DFT results

AgPd2Ti2, (100) thin film, ~15 Å thick, indexed on the ordered crystal's axes, outermost Pd replaced by Au
functional: HSE06 hybrid DFT
remark: doubtful
work function: 3.71 eV